Computed values

r2SCAN shifted to the HSE06 gap run on Li3CrO4Cl [P4/nmm] finished: no(589 nm) = 2.01, RI at 589 nm (along c) = 2.07
r2SCAN run on CuAuGa2 [Imm2] finished: wavelength of the reflectance dip = 670 nm, reflectance at the local minimum of the reflection spectrum = 65 %